First-principles data

Ta<sub>2</sub>Se<sub>3</sub> (tantalum selenide) in P2<sub>1</sub>/m, monoclinic, (110) surface, film thickness 8.9 Å by r2SCAN+SOC => CBM depth below vacuum 3.5 eV
intermetallic Ag<sub>2</sub>CuAl<sub>2</sub> in Imm2, orthorhombic, neutral Al-on-Cu antisite defect (Al<sub>Cu</sub>), 35-atom supercell by r2SCAN => mean outward NN displacement Δr around the defect 0.029 angstrom, displacement d<sub>max</sub> of the most displaced host atom 0.074 angstrom
LiAg3Ru2O6 in C2/m, (010) surface, 4.4 Å film by HSE12 (remark: doubtful: this k-mesh is coarse for a metal) => ionization potential 5.9 eV
intermetallic TiCo<sub>2</sub>Al<sub>2</sub> in R3m, rhombohedral by EAM (force field) (remark: doubtful: it relaxed to a cell whose proportions differ from the given one's by over 8%) => bulk modulus K 107 GPa
cadmoselite (cadmium selenide), Nb substituting for Cd (Nb<sub>Cd</sub>), with 12.5% niobium by GAM (remark: doubtful: the moment doesn't fit the electron count, so bands are partly filled on this k-mesh) => calculated largest spacing between adjacent energy levels near the Fermi level 0.781 eV, calculated electronic gap between occupied and empty levels 0.000 eV [observed: undoped CdSe (P63mc): band gap = 1.8 eV (295 K)]
Pd<sub>7</sub>SnP<sub>2</sub> (palladium tin phosphide) in Fmmm, orthorhombic, (110) surface, film thickness 5.9 Å by HSE06 => N(E) within ~0.2 eV of E<sub>F</sub> 0.309 states/eV per atom
Fe<sub>2</sub>P<sub>2</sub>O<sub>7</sub> (ferrous pyrophosphate) in P2<sub>1</sub>/c, monoclinic, (010) surface, film thickness 4.9 Å by r2SCAN+rVV10 => ionization potential 5.2 eV
HfGe<sub>3</sub>Si<sub>2</sub>N<sub>8</sub> in R3m, rhombohedral by r2SCAN => calculated largest spacing between adjacent energy levels near the Fermi level 2.318 eV, calculated electronic gap between occupied and empty levels 2.318 eV
KTlAu<sub>2</sub>Te<sub>2</sub> (potassium thallium gold telluride) in P-3m1, trigonal, neutral Tl vacancy (V<sub>Tl</sub>), pure-element reservoirs, 24-atom supercell by r2SCAN => formation energy E<sub>f</sub> 0.8 eV
intermetallic Hf<sub>5</sub>Mn<sub>4</sub>Ga in P4/mmm, tetragonal by r2SCAN => lattice parameter a 3.289 angstrom, c-axis lattice parameter 16.40 angstrom, mass per unit volume 11.06 g/cm^3, mean nearest-neighbor separation 2.829 angstrom, shortest interatomic contact 2.793 angstrom
intermetallic ZrAuCu<sub>4</sub> in F-43m, cubic, neutral Au vacancy (V<sub>Au</sub>), 24-atom supercell by HSEsol => N(E) within ~0.4 eV of E<sub>F</sub> 0.373 states/eV per atom
intermetallic ReAl<sub>12</sub>(001) slab in Im-3, cubic, film thickness 3.7 Å by PET-OMAD-S (machine-learned potential) => γ<sub>surf</sub> 1.3 J m⁻²
V<sub>2</sub>LaSi<sub>2</sub>C in P4/mmm, tetragonal, neutral C vacancy (Vac<sub>C</sub>), pure-element reservoirs, 24-atom supercell by optB86b-vdW (remark: doubtful: it includes the strain energy of another functional's geometry) => formation energy E<sub>f</sub> 1.3 eV
RbFeMo<sub>2</sub>O<sub>8</sub> (rubidium iron molybdate) in P-3, trigonal, (10-10) surface, film thickness 4.9 Å by AM05 (remark: not the ground state; doubtful: it includes the strain energy of another functional's geometry) => γ<sub>surf</sub> 0.4 J m⁻²
TaCrAlC, (10-10) film, about 8 Å thick (on the ordered crystal's own axes) by HSE06 (remark: doubtful) => work function 4.3 eV
MgSnF<sub>6</sub> (magnesium hexafluorostannate) in R-3, rhombohedral, Sb substituting for Sn (Sb<sub>Sn</sub>), substitution level 1/4 by HSE06 => lattice parameter a 5.452 angstrom, c-axis lattice parameter 13.75 angstrom, average nearest-neighbor distance at the 6-coordinate dopant site 2.025 angstrom, per-atom volume change ΔV/V<sub>0</sub> 1.199 %
intermetallic Mg<sub>8</sub>Rh<sub>2</sub>Au in P-1, triclinic, neutral H at an interstitial site (H<sub>i</sub>), 33-atom supercell by r2SCAN => displacement d<sub>max</sub> of the most displaced host atom 0.089 angstrom
Ta<sub>4</sub>V<sub>5</sub>WC<sub>5</sub> (tantalum vanadium tungsten carbide) in P3m1, trigonal by SOGGA11 => N(E) within ~0.4 eV of E<sub>F</sub> 0.478 states/eV per atom
intermetallic Pd<sub>5</sub>Ag in P4/mmm, tetragonal, neutral Pd vacancy (V<sub>Pd</sub>) (site 3 of 3), Pd-rich case, periodic cell with 54 atoms by r2SCAN+D3(BJ) (remark: doubtful: it includes the strain energy of another functional's geometry) => formation energy E<sub>f</sub> 1.6 eV
CsI<sub>2</sub>Br (cesium bromodiiodide) in Pnma, orthorhombic, (010) surface, film thickness 13.1 Å by HISS+SOC => calculated direct band gap 3.110 eV
Al<sub>6</sub>C<sub>3</sub>N<sub>2</sub> in R-3m, rhombohedral, S substituting for C (S<sub>C</sub>) (6-fold site), substitution level 1/12 by r2SCAN+D4 => ΔE<sub>sub</sub> 1.6 eV
intermetallic Ru<sub>2</sub>PtNi in R3m, rhombohedral by r2SCAN => formation enthalpy 0.1 eV/atom
Y8C2Bi3Sb in Amm2 by MACE-MPA-0 (machine-learned potential) => Hill-averaged shear modulus G<sub>H</sub> 19.66 GPa, E<sub>VRH</sub> 53.07 GPa, Γ-point frequency of the computational cell's topmost phonon branch 481.3 cm⁻¹, mixing enthalpy with respect to I4/mmm Y<sub>4</sub>CSb<sub>2</sub> and I4/mmm Y<sub>4</sub>CBi<sub>2</sub> 1.294 meV per atom, ν<sub>VRH</sub> 0.349, polycrystalline P-wave velocity 3.573 km/s
Hf3Zr4TaN8 in R-3m, Sc substituting for Zr (site 1 of 2), 1 in 8 by r2SCAN => lattice parameter a 6.406 angstrom, c-axis lattice parameter 15.72 angstrom, average nearest-neighbor distance at the 6-coordinate dopant site 2.280 angstrom, per-atom volume change ΔV/V<sub>0</sub> -0.395 %
intermetallic Pd<sub>2</sub>Zn<sub>5</sub> in P4/mbm, tetragonal by PBEsol => lowest optical-branch frequency at the BZ center (negative for an imaginary mode) 46.61 cm⁻¹
LaYS<sub>3</sub> (lanthanum yttrium sulfide) in P2<sub>1</sub>/m, monoclinic, (010) surface, film thickness 11.9 Å by r2SCAN => ionization potential 5.5 eV
Au<sub>2</sub>KAsSe<sub>4</sub> in I222, orthorhombic by r2SCAN => lattice parameter a 6.549 angstrom, c-axis lattice parameter 8.666 angstrom, mass per unit volume 5.807 g/cm^3, mean nearest-neighbor separation 2.526 angstrom, average distance from As to its 4 nearest neighbors 2.365 angstrom
Zn<sub>5</sub>MgSTe<sub>2</sub>Se<sub>3</sub> in Pm, monoclinic by r2SCAN => formation enthalpy -0.9 eV/atom
Sn<sub>8</sub>IrCoRu<sub>2</sub>Ca<sub>4</sub> in Cm, monoclinic by BEEF-vdW => N(E) within ~0.4 eV of E<sub>F</sub> 0.527 states/eV per atom
LuOBr (lutetium oxybromide), 2D sheet by PBEsol => ionization potential 7.0 eV
PbSnTe2 in R-3m, (11-20) surface, 6.7 Å film by PBEsol => work function 4.3 eV
NaHgSe in C2/m by LDA => average electron effective mass 0.21 m₀